DFT results

Calculations on an unsupported (100) nanosheet comprising 6 cationic layers of antipolar Pbca-HfO<sub>2</sub> (indexed on a 10.0 × 5.2 × 5.0 Å cell, with 2 H2O taken up on each face per 26 Å² cell) with PBEsol on r2SCAN+rVV10 geometries (remark: the same calculation in r2SCAN+rVV10 missed its lab check) yield an E<sub>surf</sub> (mean of both faces, relative to the crystal and free H2O at 0 K) of -0.15 J m-2 and a ΔE<sub>ads</sub> per H<sub>2</sub>O vs. the bare slab (exothermic if negative) of -1.726 eV. With r2SCAN+rVV10, we obtain for a free-standing (110) film of 8 cation layers cut from monoclinic (P21/c) Hf0.5Zr0.5O2 (Hf and Zr in alternate planes, with 2 × (O replaced by 2 F) on each face per 38 Å² cell) (remark: not checked against measurements) an E<sub>surf</sub> (mean of both faces, relative to the crystal and free HF and H2O at 0 K) of -0.21 J m-2, a formation energy relative to bulk monoclinic P21/c and gas-phase HF and H<sub>2</sub>O at 0 K of -63.3 meV per cation, a bulk energy difference ΔE, parent phase minus monoclinic (P21/c) phase of 0.4 meV per cation, a substitution energy per O replaced with 2 F, relative to the clean slab, with HF as reactant and H<sub>2</sub>O as by-product (negative if exothermic) of -2.406 eV, an absolute electrostatic potential energy difference between the vacuum regions on either side of the slab of 0.07 eV and a change in ionization potential relative to the bare film (from the bulk VBM, averaged over both surfaces) of 3.61 eV.